DFT results

monoclinic Nb₂Se₈TiV (C2/m, No. 12) (+1.5% biaxial strain in the (001) plane, other dimensions held) was studied in MACE-MPA-0 (machine-learned potential), where its E_strained − E_unstrained equals 3.688 meV atom⁻¹ and its average in-plane stress (tensile positive) equals 1.711 GPa.